Crystal  Method  Work of separation [J/m²]  Shortest distance across [Å]  Interface dipole [eV]
cubic CaS(100) on an orthorhombic Ta$_{3}$N$_{5}$(001) substrate  r²SCAN+rVV10  1.00  2.42  -0.294
cubic Ar(100) on an orthorhombic Bi$_{2}$TeO$_{6}$(010) substrate  r²SCAN+rVV10  0.136  3.39  -0.349